cubic Li$_{4}$Cl$_{3}$Br (space group Pm-3m), (001) plane strained biaxially by +2.4% by WC -> strain-induced change in total energy 3.280 meV per atom, half-trace of the in-plane stress tensor (compression negative) 1.465 GPa
rhombohedral LiMgH$_{3}$ (space group R3c), [11-20]–[1-100] shear strain: +0.75% by mBEEF -> strain-induced change in total energy 0.079 meV per atom, shear component of the stress tensor 0.289 GPa
zinc-blende boron phosphide (space group F-43m), (110) plane strained biaxially by -3% by TM -> strain-induced change in total energy 30.52 meV per atom, half-trace of the in-plane stress tensor (compression negative) -14.69 GPa
trigonal HfMoSi$_{2}$C$_{4}$ (space group P3m1), (0001) plane strained biaxially by -2% by SOGGA11 -> strain-induced change in total energy 13.35 meV per atom, half-trace of the in-plane stress tensor (compression negative) -8.678 GPa
NiAs-type AlAs (space group P63/mmc), -2.4% biaxial strain in the (0001) plane by DFT-PBEsol (remark: doubtful) -> strain-induced change in total energy 10.16 meV per atom
rhombohedral In$_{7}$P$_{6}$Sb (space group R3m), [1-100]–[11-20] shear strain: +3% by PET-OMAD-S (machine-learned potential) -> strain-induced change in total energy 2.066 meV per atom, shear component of the stress tensor 0.837 GPa
orthorhombic BaSrO$_{4}$ (space group Cmmm), (100) plane strained biaxially by +0.5% by DFT (r2SCAN) -> strain-induced change in total energy 0.365 meV per atom, half-trace of the in-plane stress tensor (compression negative) 0.778 GPa
Ba3Au2Zn2As4 (space group P-3m1), +3% uniaxial strain along [1-100], other dimensions held by r2SCAN+D4 -> strain-induced change in total energy 7.589 meV per atom, uniaxial stress σ (positive in tension) 3.068 GPa
L12 TiIr$_{3}$ (space group Pm-3m), +2% biaxial strain in (001), no Poisson relaxation by SevenNet-0 (machine-learned potential) -> strain-induced change in total energy 20.26 meV per atom, half-trace of the in-plane stress tensor (compression negative) 10.68 GPa
cubic boron nitride (space group F-43m), (111) plane strained biaxially by +0.5% by PET-OMAD-S (machine-learned potential) -> strain-induced change in total energy 0.859 meV per atom, half-trace of the in-plane stress tensor (compression negative) 4.719 GPa
wurtzite zinc sulfide (space group P6$_{3}$mc), uniaxial [1-100] strain of -3% by Stillinger-Weber (force field) -> strain-induced change in total energy 4.106 meV per atom, uniaxial stress σ (positive in tension) -2.366 GPa
LuSc3S4F4 (space group I4mm), +1.5% biaxial strain in the (110) plane by DFT (r2SCAN) -> strain-induced change in total energy 3.719 meV per atom, half-trace of the in-plane stress tensor (compression negative) 2.678 GPa
tetragonal SnSi$_{6}$C (space group P-42m), (001) plane strained biaxially by +1.2% by BLYP -> strain-induced change in total energy 2.517 meV per atom, half-trace of the in-plane stress tensor (compression negative) 1.740 GPa
stishovite (silica), uniaxial [100] strain of -1% by non-SCC DFTB (tight binding) -> strain-induced change in total energy 0.732 meV per atom, uniaxial stress σ (positive in tension) -3.101 GPa
trigonal Hg$_{3}$SSe$_{2}$ (space group P3m1), uniaxial [11-20] strain of -0.8% by DFT (LDA) -> strain-induced change in total energy 0.184 meV per atom, uniaxial stress σ (positive in tension) -0.299 GPa
GaAl3BAs5 (space group R3m), -0.75% biaxial strain in the (0001) plane by r2SCAN+D3(BJ)-ATM -> strain-induced change in total energy 1.338 meV per atom, half-trace of the in-plane stress tensor (compression negative) -1.387 GPa
B1 zinc oxide, uniaxial [001] strain of +1.5% by DFT (r2SCAN) -> strain-induced change in total energy 0.898 meV per atom, uniaxial stress σ (positive in tension) 1.932 GPa
InGaO$_{3}$ II, +1.6% biaxial strain in (11-20), no Poisson relaxation by DFT (r2SCAN) -> strain-induced change in total energy 7.179 meV per atom, half-trace of the in-plane stress tensor (compression negative) 6.455 GPa
half-Heusler YPdSb, (001) plane strained biaxially by -1.2% by DFT-PBEsol -> strain-induced change in total energy 3.697 meV per atom, half-trace of the in-plane stress tensor (compression negative) -2.112 GPa
3C-silicon carbide, [110]–[001] shear strain: +0.75% by DFT (LDA) -> strain-induced change in total energy 0.452 meV per atom, shear component of the stress tensor 1.908 GPa
Rb2AgRhH6 (space group P-3m1), -4.5% biaxial strain in the (0001) plane, other dimensions held by DFT (LDA) -> strain-induced change in total energy 11.49 meV per atom, half-trace of the in-plane stress tensor (compression negative) -2.943 GPa
tetragonal Cu$_{2}$CdTiS$_{4}$ (space group I-42m), -1.5% axial strain along [100] at fixed cross-section by DFT-PBEsol -> strain-induced change in total energy 1.391 meV per atom, uniaxial stress σ (positive in tension) -1.532 GPa
rhombohedral RuCo$_{2}$Ni$_{2}$ (space group R-3m), +1.6% biaxial strain in (0001), no Poisson relaxation by HISS (remark: doubtful) -> strain-induced change in total energy 6.524 meV per atom, half-trace of the in-plane stress tensor (compression negative) 4.776 GPa
monoclinic Cu$_{2}$CdSnS$_{2}$Se$_{2}$ (space group C2), +1.5% biaxial strain in (001), no Poisson relaxation by DFT (LDA) -> strain-induced change in total energy 4.717 meV per atom, half-trace of the in-plane stress tensor (compression negative) 2.316 GPa